{"compound": "AgAuTe", "space_group": "Cmcm", "method": "PBEsol", "lattice constant a [Å]": 4.403, "b-axis lattice constant [Å]": 8.592, "cell parameter along the c axis [Å]": 7.787, "mass density [g cm⁻³]": 9.750, "average distance from each atom to its closest neighbor [Å]": 2.693, "minimum distance from Au to its nearest neighbors [Å]": 2.689}
{"compound": "AlW2Ti2C3", "space_group": "P3m1, No. 156", "system": "-1% uniaxial strain parallel to [0001]", "method": "r2SCAN", "lattice constant a [Å]": 3.054, "cell parameter along the c axis [Å]": 23.48, "mass density [g cm⁻³]": 9.217, "average distance from each atom to its closest neighbor [Å]": 2.207, "minimum distance from C to its nearest neighbors [Å]": 2.072, "longest C bond length in the first coordination shell [Å]": 2.219}
{"compound": "GeBiSbTe4", "space_group": "I-4m2, No. 119", "method": "PBE", "lattice constant a [Å]": 6.182, "cell parameter along the c axis [Å]": 12.15, "mass density [g cm⁻³]": 6.535, "average distance from each atom to its closest neighbor [Å]": 3.049}
{"compound": "MoMnSr2O6", "space_group": "Fm-3m, No. 225", "system": "P = 2 GPa", "method": "PBEsol", "lattice constant a [Å]": 7.680, "mass density [g cm⁻³]": 6.189, "average distance from each atom to its closest neighbor [Å]": 2.063, "mean distance d_avg of the 6 nearest atoms from the Mn site [Å]": 1.894, "expt.": "MoMnSr2O6 ((NH4)3FeF6 type, Fm-3m) at ambient pressure: density = 5.516 g/cm³ (X-ray density); MoMnSr2O6 (rock-salt-ordered double perovskite, Fm-3m) at ambient pressure: a = 8.006 Å"}
{"compound": "TiMg2GeO6", "space_group": "R3, No. 146", "system": "-0.5% (0001) biaxial strain", "method": "PBE", "lattice constant a [Å]": 5.037, "cell parameter along the c axis [Å]": 13.96, "mass density [g cm⁻³]": 4.304, "average distance from each atom to its closest neighbor [Å]": 1.913, "minimum distance from Mg to its nearest neighbors [Å]": 2.045, "longest Mg bond length in the first coordination shell [Å]": 2.191}
{"compound": "copper indium telluride (CuInTe2)", "space_group": "I-42d, No. 122", "method": "LDA", "lattice constant a [Å]": 6.099, "cell parameter along the c axis [Å]": 12.22, "mass density [g cm⁻³]": 6.336, "average distance from each atom to its closest neighbor [Å]": 2.584, "minimum distance from Cu to any other atom [Å]": 2.518, "expt.": "a = 6.179, c = 12.365 Å (chalcopyrite, 298 K), density = 6.1 g/cm³ (chalcopyrite)"}
{"compound": "Ta2ZrSi6", "space_group": "C222, No. 21", "system": "-0.8% (010) biaxial strain", "method": "r2SCAN", "lattice constant a [Å]": 4.830, "b-axis lattice constant [Å]": 8.385, "cell parameter along the c axis [Å]": 6.608, "mass density [g cm⁻³]": 7.715, "average distance from each atom to its closest neighbor [Å]": 2.575, "minimum distance from Zr to its nearest neighbors [Å]": 2.652}
{"compound": "alpha-mercury sulfide", "method": "PBE+D3(BJ)", "lattice constant a [Å]": 4.175, "cell parameter along the c axis [Å]": 9.513, "mass density [g cm⁻³]": 8.072, "average distance from each atom to its closest neighbor [Å]": 2.399, "expt.": "a = 4.15, c = 9.5 Å (cinnabar), density = 8.1 g/cm³ (cinnabar)"}
{"compound": "ordered NiGe0.5Si0.5", "space_group": "P21/m, No. 11", "system": "+2.4% (001) biaxial strain", "method": "PBEsol", "lattice constant a [Å]": 5.354, "b-axis lattice constant [Å]": 3.452, "cell parameter along the c axis [Å]": 5.515, "mass density [g cm⁻³]": 7.107, "average distance from each atom to its closest neighbor [Å]": 2.308, "minimum distance from Si to its nearest neighbors [Å]": 2.283}
{"compound": "PdPbS2", "space_group": "Imma, No. 74", "system": "P = 4 GPa", "method": "r2SCAN", "lattice constant a [Å]": 6.492, "b-axis lattice constant [Å]": 11.73, "cell parameter along the c axis [Å]": 4.335, "mass density [g cm⁻³]": 7.603, "average distance from each atom to its closest neighbor [Å]": 2.446, "minimum distance from Pd to its nearest neighbors [Å]": 2.322}
{"compound": "ordered Hg0.5Zn0.5Se", "space_group": "P3m1, No. 156", "system": "-2% uniaxial strain parallel to [0001]", "method": "PBEsol", "lattice constant a [Å]": 4.172, "cell parameter along the c axis [Å]": 6.739, "mass density [g cm⁻³]": 6.929, "average distance from each atom to its closest neighbor [Å]": 2.493, "minimum distance from Se to its nearest neighbors [Å]": 2.428, "longest Se bond length in the first coordination shell [Å]": 2.618}
{"compound": "ordered Hf0.5Zr0.25Ti0.25O2", "space_group": "P2/m, No. 10", "system": "+1% uniaxial strain parallel to [001]", "method": "PBEsol", "lattice constant a [Å]": 4.726, "b-axis lattice constant [Å]": 3.155, "cell parameter along the c axis [Å]": 9.625, "mass density [g cm⁻³]": 7.221, "average distance from each atom to its closest neighbor [Å]": 2.029, "minimum distance from Hf to its nearest neighbors [Å]": 2.060}
{"compound": "bismuth telluride (Bi2Te3)", "space_group": "R-3m, No. 166", "method": "PBE+D3(BJ)", "lattice constant a [Å]": 4.386, "cell parameter along the c axis [Å]": 30.27, "mass density [g cm⁻³]": 7.909, "average distance from each atom to its closest neighbor [Å]": 3.104, "expt.": "a = 4.383, c = 30.487 Å (293 K, maximum-melting composition, slightly Bi-rich), density = 7.7 g/cm³ (300 K)"}
{"compound": "scandium chloride (ScCl3)", "space_group": "R-3, No. 148", "method": "PBE+D3(BJ)", "lattice constant a [Å]": 6.351, "mass density [g cm⁻³]": 2.437, "average distance from each atom to its closest neighbor [Å]": 2.490, "minimum distance from Sc to its nearest neighbors [Å]": 2.490, "longest Sc bond length in the first coordination shell [Å]": 2.490, "expt.": "a = 6.38, c = 17.79 Å (hexagonal), density = 2.39 g/cm³ (D0_5 type)"}
{"compound": "ordered HfSn0.5Si0.5O4", "space_group": "Cmm2, No. 35", "system": "+1.5% (010) biaxial strain", "method": "PBE", "lattice constant a [Å]": 6.715, "b-axis lattice constant [Å]": 6.617, "cell parameter along the c axis [Å]": 6.312, "mass density [g cm⁻³]": 7.481, "average distance from each atom to its closest neighbor [Å]": 1.941, "minimum distance from O to its nearest neighbors [Å]": 1.847}
{"compound": "CaTb3Mn4O12", "space_group": "Pm", "method": "PBE+U", "lattice constant a [Å]": 5.338, "b-axis lattice constant [Å]": 7.578, "cell parameter along the c axis [Å]": 5.691, "lattice parameter β (conventional cell) [degrees]": 91.10}